DFT results

r2SCAN meta-GGA gives a neutral Sn vacancy (site 1 of 3) in Sn3Si7 (space group Cm) (30-atom cell, Sn-rich) (remark: doubtful) a formation energy of 3.19 eV.
SevenNet-0 (machine-learned potential) gives a neutral O self-interstitial in ordered MgSn<sub>0.5</sub>Si<sub>0.5</sub>O<sub>3</sub> (space group R3, #146) (40 atoms per supercell, pure elements as reference) a formation energy of 2.23 eV.
DFT (PBE) predicts that a neutral H vacancy in CaGaGeH (space group P3m1, #156) (36 atoms per supercell, pure elements as reference) has a formation energy of 0.33 eV.
DFT (PBE) gives neutral antisite P on the Mo sublattice in molybdenum nickel phosphide MoNiP (space group P-62m, #189) (27 atoms per supercell, pure elements as reference) (remark: doubtful: it includes the strain energy of another functional's geometry) a formation energy of 2.29 eV.
vdW-DF-cx gives the neutral Li interstitial in As<sub>2</sub>B<sub>5</sub>P<sub>3</sub> (space group R3m, #160) (40 atoms per supercell, pure elements as reference) (remark: doubtful: it includes the strain energy of another functional's geometry) a formation energy of 1.63 eV.
PET-OMat-S (machine-learned potential) predicts that neutral antisite Br on the Cl sublattice in ordered LiCl<sub>0.5</sub>Br<sub>0.5</sub> (space group R-3m, #166) (28 atoms per supercell, pure elements as reference) has a formation energy of 0.62 eV.
DFT (PBE) predicts that neutral antisite Y on the Cu sublattice in YAuCu<sub>4</sub> intermetallic (space group F-43m, #216) (24 atoms per supercell, pure elements as reference) has a formation energy of 1.27 eV.
DFT (PBE) predicts that the neutral F interstitial in ordered Ge<sub>0.3</sub>Si<sub>0.7</sub> (space group Cm, #8) (30-site supercell, μ_Si at the Si-rich limit) has a formation energy of -1.41 eV.